Q: What does r2SCAN on r2SCAN+rVV10 geometries give for a surface Si atom (bonded to 4 O; 3.9 Å below the surface's top heavy atom) of amorphous SiO2 with 2.1 OSiMe3 and 2.1 OH per nm² (remark: one small patch, and a learned potential made the glass; the surface is metastable, as it has a lower form)?
A: The Bader charge of Si (ground state) is 3.22 e and the Bader charge of Si (with the core hole, counting its charge) is 3.48 e.

Q: What does r2SCAN on r2SCAN+rVV10 geometries give for a surface Si atom (bonded to H and 2 Si, and to O of the adsorbate; 0.1 Å above the adsorbate-free surface's top heavy atom) beside reacted EtCOOH (inserted into a surface Si-Si bond) on H/Si(100)-(2×1) (1 ML, one H per dimer atom) (at a coverage of 0.85/nm²) (remark: other products may be lower)?
A: The Bader charge of Si (ground state) is 1.46 e and the Bader charge of Si (with the core hole, counting its charge) is 0.47 e.